crystal; space group; system; functional; remark; result; measured
Ni₄RhNb; F-43m; Rh-site Pd, 1-in-4 replacement; r2SCAN+rVV10; doubtful: it includes the strain energy of another functional's geometry; substitutional energy -0.2 eV; -
ordered Sn₀.₅Ge₀.₁₈₇₅Si₀.₃₁₂₅; Pm; Sn-site Ga (site 2 of 8), 1-in-16 replacement; PET-OMat-S (machine-learned potential); -; substitutional energy -0.3 eV; -
CaLaCo4Ge4; P4/mmm; -; r2SCAN; -; cell volume per atom 16 Å^3/atom; -
ordered W₀.₅Mo₀.₅S₁.₅Te₀.₅; Cm; nanosheet, N = 2 layers; r2SCAN; doubtful; electron affinity (EA) 5.5 eV; -
ordered Al₀.₅Ga₁.₅SeSTe; P1; -; SevenNet-0 (machine-learned potential); -; formation energy per atom -0.6 eV atom⁻¹; -
Ta2Nb5; R-3m; (0001) surface, 13.3 Å film; LDA; -; near-Fermi-level density of states (DOS, window half-width ≈ 0.2 eV) 1.234 states/eV per atom; -
Sc₃As₂S; -; (010)-oriented film, ~8 Å thick, outermost Sc replaced by La; HSE06; -; near-Fermi-level density of states (DOS, window half-width ≈ 0.2 eV) 0.321 states/eV per atom; -
Sc3Pt2Al; Immm; -; PBEsol; -; θD from the mean sound velocity 270.7 K; -
In₂BaO₄; I4₁/amd; O-site P, 1-in-16 replacement; PBEsol; -; "net spin magnetic moment per cell 0.998 Bohr magnetons; highest spin magnetic moment among all atomic sites 0.288 Bohr magnetons"; -
ordered Hf₀.₇₅Ti₀.₂₅Se₂; R-3m; nanosheet, layer count 1; vdW-DF3-opt1; -; ionisation energy 5.6 eV; -
Al₂Ga₃InN₆(10-10); P31m; thickness t = 4.8 Å; N12-SX; -; electron affinity (EA) 3.5 eV; -
DyLiRbCsBr₆; Pmmm; -; PBEsol; doubtful: the cell and its end members may not have kept one structure; energy relative to the composition-weighted average of Rb₂LiDyBr₆ and Cs₂LiDyBr₆ in their P4/mmm forms 0.084 meV/atom; -
LaAt3; Cmcm; sheet, 1 layer; HSE06+D3(BJ); -; electron effective mass m* 0.84 m_0; -
Ga₃Ni₄Mg; R-3m; Ga-site In (8-fold site), 1-in-12 replacement; PBEsol; -; near-Fermi-level density of states (DOS, window half-width ≈ 0.4 eV) 0.487 states/eV per atom; -
Sn₃Yb₅; I4/mcm; neutral Sn vacancy (10-fold site), 32-atom supercell; r2SCAN; doubtful; near-Fermi-level density of states (DOS, window half-width ≈ 0.4 eV) 9.102 states/eV per atom; -
Pb4SnTe5; Immm; (100) surface, 6.8 Å film; HSE03; -; electron affinity (EA) 4.3 eV; -
Pd₉TaY₂; P4/mmm; neutral B at an interstitial site, 24-atom supercell; HISS; -; near-Fermi-level density of states (DOS, window half-width ≈ 0.4 eV) 0.448 states/eV per atom; -
pentavanadium octasulfide (V₅S₈); C2/m; vanadium-site Zn (site 1 of 3), 1-in-10 replacement; optPBE-vdW; -; "near-Fermi-level density of states (DOS, window half-width ≈ 0.4 eV) 0.675 states/eV per atom; spin polarisation in the vicinity of the Fermi level 10.23 %; net spin magnetic moment per cell 3.006 Bohr magnetons; highest spin magnetic moment among all atomic sites 1.453 Bohr magnetons"; -
Sc₂AsSe; P4/mmm; neutral As vacancy, 32-atom supercell; PBEsol; -; near-Fermi-level density of states (DOS, window half-width ≈ 0.4 eV) 0.443 states/eV per atom; -
PtIr₇; Fm-3m; neutral Ir antisite on the Pt site, 32-atom supercell; r2SCAN+SOC; -; near-Fermi-level density of states (DOS, window half-width ≈ 0.4 eV) 0.976 states/eV per atom; -
ZrCu₂S₃(001); C2/m; thickness t = 6.4 Å; r2SCAN+rVV10; -; ionisation energy 4.6 eV; -
ZnTa2O6; P42/mnm; -; SevenNet-0 (machine-learned potential); -; "Voigt–Reuss–Hill shear modulus 74.44 GPa; Young's modulus E in the Hill approximation 196.5 GPa; second-order elastic constant C11 231.3 GPa; second-order elastic constant C12 153.8 GPa; second-order elastic constant C13 137.9 GPa; second-order elastic constant C33 324.8 GPa"; -
CuIr₂Nb; -; (100)-oriented film, film thickness ca. 8 Å, Miller indices {110} in the underlying tetragonal lattice, Zn substitution at the outermost Cu positions; rev-vdW-DF2; -; near-Fermi-level density of states (DOS, window half-width ≈ 0.2 eV) 0.928 states/eV per atom; -
YAG (YAG); -; -; HSE06; -; a 11.99 angstrom; a = 12.002 Å (garnet)